Computed values

| formula | space group | theory | enthalpy of formation [eV/atom] |
|---|---|---|---|
| LaScB4C4 | P4/m | GGA-PBEsol | -0.39 |
| ordered Ga0.5Al0.5Sb | #156 | MS2 | -0.18 |